Computed values

scalar-relativistic CCSD(T) predicts that an isolated pair of neutral Cr and Ta atoms (lowest electronic state found, head-on collision, by centre-of-mass energy) (remark: not checked against measurements; lacks spin-orbit coupling, which matters here; less sure, as one determinant describes the pair poorly) has a minimum interatomic separation R_min in a collision at 1 eV of 1.615 angstrom, a minimum interatomic separation R_min in a collision at 3 eV of 1.534 angstrom and a minimum interatomic separation R_min in a collision at 10 eV of 1.401 angstrom.
rev-vdW-DF2//r2SCAN+rVV10 predicts that the reaction MoCp2H2 → MoH2(C5H5)* + C5H5* (MoCp2H2 = bis(cyclopentadienyl)dihydridomolybdenum) at a full inhibitor layer of bis(dimethylamino)dimethylsilane (bound by SiMe2(NMe2)2 → SiC4H12N* + C2H6N*; 1.1 per nm²), less one molecule per cell, on bare TiN(100) (1.78 nm² cell) (remark: not checked against measurements) has an energy change of reaction from isolated reactants to adsorbed products of -1.92 eV.